Calculated properties

| compound | space group | system | method | remark | result |
|---|---|---|---|---|---|
| Hf4Nb4NiPd3 | I4mm | - | rMS-RPBEl | doubtful: it includes the strain energy of another functional's geometry | enthalpy of mixing ΔH_mix from the P4/nmm end members HfNbPd and HfNbNi 8.082 meV atom⁻¹ |
| Ti2Ru | I4/mmm | - | LDA (VWN) | - | calculated VBM–CBM gap 0.00 eV |
| SrMg2InGa | Fmm2 | - | DFT (PBEsol) | - | average DOS within approximately ±0.4 eV of the Fermi level 0.487 states/eV per atom; maximum zone-centre phonon frequency ω_max of the modelled cell 248.3 cm^-1 |
| CuPd2In | Fm-3m | same cell size and shape as HfPd2In | HSE06 hybrid DFT | - | minimum optical phonon frequency ω_min at the Γ point (imaginary modes negative) 72.26 cm^-1 |
| In4AlP4As | Imm2 | - | SevenNet-l3i5 (machine-learned potential) | - | formation energy from the elements -0.29 eV per atom |
| HfCu3Se3S | R3m | - | DFT (PBEsol) | - | average DOS within approximately ±0.4 eV of the Fermi level 0.659 states/eV per atom; Hill shear modulus 17.79 GPa; Young's modulus (Voigt–Reuss–Hill average) 45.83 GPa; maximum zone-centre phonon frequency ω_max of the modelled cell 366.4 cm^-1; enthalpy of mixing ΔH_mix from the P-43m end members HfCu3S4 and HfCu3Se4 -3.534 meV atom⁻¹; Poisson's ratio (Voigt–Reuss–Hill average) 0.288 |
| InB3N4 | Cm | -0.5% (001) biaxial strain | DFT (PBEsol) | - | E_strained − E_unstrained 0.791 meV atom⁻¹; average of the two in-plane principal stresses (tension taken as positive) -2.661 GPa |
| BaCd2S3 | Immm | - | N12 | - | mean atomic volume 23.8 Å3/atom |
| LaNiO4 | P-1 | -2% uniaxial strain along [001] | DFT (PBEsol) | - | lattice parameter a 3.938 Å; b-axis length 3.944 Å; cell parameter along the c axis 5.709 Å; crystallographic density D_x 5.701 g/cc; mean nearest-neighbor separation 1.774 Å; min. La–1NN distance 2.417 Å |
| Ge3C | P3m1 | -2.4% (10-10) biaxial strain | DFT (PBEsol) | - | mean atomic volume 16.5 Å3/atom |
| Hf2ZrS4Te2 | P3m1 | - | r²SCAN+D3(BJ) | without LO-TO splitting | highest-frequency Γ mode without LO–TO splitting 315 cm^-1 |
| HfTiMoCu | Imm2 | - | DFT (PBEsol) | - | mean atomic volume 15.8 Å3/atom |